Simulation summary

Q: What does HISS give for MoCu intermetallic (Pmma)?
A: The computed E$_{gap}$ is 0.0 eV.

Q: What does DFT (LDA) give for bismuth oxytelluride (I4/mmm) (+1% uniaxial strain along [110])?
A: The density of states N(E) averaged over approximately E$_F$ ± 0.2 eV is 0.065 states/eV per atom.